Calculated properties

crystal & system & functional & remark & result \\
\hline
In-Ga-Zn oxide (amorphous, 3:2:1 metal atomic ratio) & Zn atom (bonded to 4 O; 2.65 Å from the defect) at interstitial H (charge -1; as a hydroxyl; nearest metals Ga at 2.4 Å, Zn at 2.6 Å, In at 2.7 Å, Ga at 2.8 Å and In at 2.9 Å) & LAK on r²SCAN geometries & such values missed their lab check; a learned potential made the glass; it may ionize in a larger cell; metals trap two of the electrons, and in HSE06 such forms are almost never as stable as charge +1 & electric quadrupole interaction constant C_Q(⁶⁷Zn) 18.2 MHz \\
a-InGaZnO4 at a low density of 5.24 g/cm³ & Zn atom (bonded to 4 O; 3.68 Å from the defect) at an O vacancy (charge 0; the missing O was bonded to 1 Ga and 3 Zn; nearest metals Ga at 1.6 Å, Zn at 1.7 Å, Zn at 2.5 Å, Zn at 2.6 Å and Zn at 3.7 Å) & HSE06 on r²SCAN geometries & such values missed their lab check; a learned potential made the glass & electric quadrupole interaction constant C_Q(⁶⁷Zn) 20.4 MHz \\
amorphous In-Zn-O with In:Zn = 1:1 & Zn atom (neighbours O at 1.92, 1.95 and 2.06 Å; H at 1.73 Å; nearest metal Zn at 2.83 Å; 1.73 Å from the defect) at an O vacancy holding one H (charge +1; as H on metal; the missing O was bonded to 3 In and 1 Zn; nearest metals Zn at 2.0 Å, In at 2.2 Å, In at 2.2 Å, In at 2.7 Å and Zn at 3.3 Å) & DFT-r2SCAN & such values missed their lab check; a learned potential made the glass & electric quadrupole interaction constant C_Q(⁶⁷Zn) 19.3 MHz; quadrupolar asymmetry 0.72 \\
amorphous Ga-Zn-O with Ga:Zn = 5:1 & Zn atom (bonded to 4 O; 2.44 Å from the defect) at interstitial H (charge +1; as a hydroxyl; nearest metals Zn at 2.4 Å, Ga at 2.6 Å, Ga at 2.6 Å, Zn at 2.8 Å and Zn at 2.8 Å) & LAK on r²SCAN geometries & such values missed their lab check; a learned potential made the glass & electric quadrupole interaction constant C_Q(⁶⁷Zn) 33.6 MHz \\
In-Ga-Zn oxide (amorphous, 4:2:3 metal atomic ratio) & Zn atom (bonded to 4 O; 2.64 Å from the defect) at interstitial H (charge +1; as a hydroxyl; nearest metals Zn at 2.4 Å, Zn at 2.5 Å, Zn at 2.6 Å, In at 2.8 Å and In at 3.6 Å) & HSE06 on r²SCAN geometries & such values missed their lab check; a learned potential made the glass; includes a lasting rearrangement of the glass & electric quadrupole interaction constant C_Q(⁶⁷Zn) 18.4 MHz \\
In-Ga-Zn oxide (amorphous, 1:1:2 metal atomic ratio) & Zn atom (bonded to 4 O; 3.35 Å from the defect) at an O vacancy (charge +2; the missing O was bonded to 1 In, 1 Ga and 2 Zn; nearest metals Zn at 1.8 Å, In at 2.3 Å, Zn at 2.5 Å, Zn at 3.0 Å and Ga at 3.1 Å) & DFT-r2SCAN & such values missed their lab check; a learned potential made the glass; includes a lasting rearrangement of the glass & electric quadrupole interaction constant C_Q(⁶⁷Zn) 24.5 MHz; quadrupolar asymmetry 0.44 \\
In-Ga-Zn oxide (amorphous, 2:1:3 metal atomic ratio) & Zn atom (bonded to 3 O; to 4 O without the defect; 2.41 Å from the defect) at an O vacancy holding one H (charge +1; as H on metal; the missing O was bonded to 1 In, 1 Ga and 2 Zn; nearest metals Ga at 1.8 Å, Zn at 2.0 Å, Zn at 2.4 Å, In at 2.6 Å and Zn at 3.5 Å) & LAK on r²SCAN geometries & such values missed their lab check; a learned potential made the glass & electric quadrupole interaction constant C_Q(⁶⁷Zn) 53.6 MHz \\
In-Ga-Zn oxide (amorphous, 1:3:2 metal atomic ratio) & Zn atom (bonded to 5 O; to 4 O without the defect; 3.87 Å from the defect) at interstitial H (charge -1; as a hydroxyl; nearest metals Ga at 2.3 Å, Zn at 2.5 Å, Ga at 2.8 Å, Zn at 2.8 Å and Ga at 2.9 Å) & LAK on r²SCAN geometries & such values missed their lab check; a learned potential made the glass; metals trap two of the electrons, and in HSE06 such forms are almost never as stable as charge +1 & electric quadrupole interaction constant C_Q(⁶⁷Zn) 9.7 MHz \\
In-Ga-Zn oxide (amorphous, 1:1:4 metal atomic ratio) & Zn atom (bonded to 5 O; 3.73 Å from the defect) at an O vacancy holding one H (charge +1; as H on metal; the missing O was bonded to 4 Zn; nearest metals Zn at 1.9 Å, Zn at 2.1 Å, Zn at 2.4 Å, Zn at 2.8 Å and Zn at 2.9 Å) & LAK on r²SCAN geometries & such values missed their lab check; a learned potential made the glass & electric quadrupole interaction constant C_Q(⁶⁷Zn) -14.3 MHz \\
amorphous In-Zn oxide (In:Zn = 1:3) & Zn atom (bonded to 4 O at 1.89 to 2.22 Å), defect-free, quenched sample 4 & DFT-r2SCAN & such values missed their lab check; a learned potential made the glass & electric quadrupole interaction constant C_Q(⁶⁷Zn) 35.2 MHz; quadrupolar asymmetry 0.26 \\
In-Ga-Zn oxide (amorphous, 3:1:2 metal atomic ratio) & Zn atom (neighbours O at 1.97, 2.02, 2.12 and 2.17 Å; H at 1.71 Å; nearest metal Ga at 2.74 Å; 1.71 Å from the defect) at interstitial H (charge -1; as H on metal; nearest metals Zn at 1.7 Å, Ga at 1.8 Å, In at 2.6 Å, Ga at 3.2 Å and Zn at 3.2 Å) & LAK on r²SCAN geometries & such values missed their lab check; a learned potential made the glass; usually not the lowest form at this charge & electric quadrupole interaction constant C_Q(⁶⁷Zn) -11.0 MHz; quadrupolar asymmetry 0.53 \\
In-Ga-Zn oxide (amorphous, 5:1:6 metal atomic ratio) & Zn atom (bonded to 4 O; 2.56 Å from the defect) at an O vacancy (charge +2; the missing O was bonded to 2 In and 2 Zn; nearest metals In at 2.5 Å, Zn at 2.6 Å, Zn at 2.6 Å, Zn at 2.6 Å and In at 2.7 Å) & LAK on r²SCAN geometries & such values missed their lab check; a learned potential made the glass & electric quadrupole interaction constant C_Q(⁶⁷Zn) 13.9 MHz \\